{"formula": "α-cristobalite SiO2(101) surface with 4.9 single silanol groups per nm²", "case": "band of the bend of OH bonded to Si (the higher in wavenumber of 2 such; one mode per cell) at the reacting site after the step O-Ru(EtCp)* + N2H4 → O-Ru(NHNH2)* + EtCpH (earlier: Ru(EtCp)(dmpd) binds at O-H and loses dmpd as Hdmpd; dmpd = 2,4-dimethylpentadienyl), 1.6 nm² surface cell", "xc": "rev-vdW-DF2", "remark": "not checked against measurements; the product may have lower forms", "IR band intensity per simulation cell (electric field along the surface normal) [km/mol]": 14}